{"compound": "α-cristobalite SiO2(101) surface with 4.9 single silanols/nm²", "system": "etch step (*O)3HfF + HCl(g) → (*O)2HfClF···*OH (HCl adding across the Hf-O back bond; Hf in place of the reacting Si atom), 1.63 nm² cell", "method": "r²SCAN+rVV10", "remark": "so low a frequency is only rough", "lower bound on the transition state's imaginary frequency [cm-1]": 179}